Simulation summary

When the etch step (*Ge)2(*GeI)GeI + H2O(g) → (*Ge)2GeI(OH) + *GeHI (H2O breaking the Ge-Ge dimer bond) on Ge(100)-(2×1) surface with every surface dimer terminated by one I per atom (periodic surface cell, 1.28 nm² in area) is calculated with r2SCAN+rVV10, the ΔE_ZPE for the barrier measured from the adsorbed state is -0.11 eV, the ΔZPE of the transition state relative to the separated reactants is -0.06 eV, the ZPE correction to the adsorption energy before reaction is 0.05 eV and the zero-point energy correction to the reaction energy, from separated reactants to product is -0.01 eV.
When an extra Ar atom in amorphous TiN (mean over cells, most stable site half filled in equilibrium with ideal Ar gas) is calculated with PBEsol on rescaled r2SCAN geometries (remark: not checked against measurements; the glass itself settled at a site, which makes this unsure; a most stable site has a host atom moved to another place, and a lower one may have been missed; a site's energy may be too low, if the glass itself settled; a learned potential made the glass), the decadic logarithm of the 25 °C gas pressure in bars is 44.9, the decadic logarithm of the 100 °C gas pressure in bars is 37.2 and the decadic logarithm of the 400 °C gas pressure in bars is 23.6.